HSE06 predicts that an oxygen vacancy neighboring hydrogen at an interstitial site in theta-Al2O3 (#12) (charge 0, spin 1/2, on the O site with 3 Al at a mean 1.79 Å, about Cs symmetry, nucleus: O with 4 Al at 1.80 to 1.99 Å, 1.8 Å from the atom with the most spin, mean of 2 alike) (remark: this charge is never the stable one) has a ¹⁷O principal hyperfine coupling constant (smallest in magnitude) of -40.6 MHz, a ¹⁷O HFC principal value Aii (second largest in magnitude) of -40.8 MHz, a ¹⁷O HFC principal value Aii (greatest in magnitude) of -56.7 MHz and a core-polarization contribution to the ¹⁷O isotropic hyperfine coupling constant of 3.41 MHz.
HSE06 gives lanthanum incorporated on the zirconium sublattice neighboring tantalum incorporated on the hafnium sublattice in HfZrO4 (#7) (polar orthorhombic phase, Hf and Zr in alternate (001) planes, charge +1, spin 1/2, about C1 symmetry, nucleus: O with 2 Zr at 2.03 to 2.18 Å and 1 Hf at 2.13 Å, 4.56 Å from the atom with the most spin) (remark: a lower, rearranged state exists) a ¹⁷O principal hyperfine coupling constant (smallest in magnitude) of 0.52 MHz, a ¹⁷O HFC principal value Aii (second largest in magnitude) of 0.60 MHz, a ¹⁷O HFC principal value Aii (greatest in magnitude) of -8.59 MHz and a core-polarization contribution to the ¹⁷O isotropic hyperfine coupling constant of 2.47 MHz.